| Crystal | Symmetry | Theory | Resistivity times mean free path along worst axis [×10⁻¹⁶ Ω m²] | Spin polarisation of current [%] |
|---|---|---|---|---|
| Y4Zr | No. 87 | DFT-r2SCAN | 30.5 | 11 |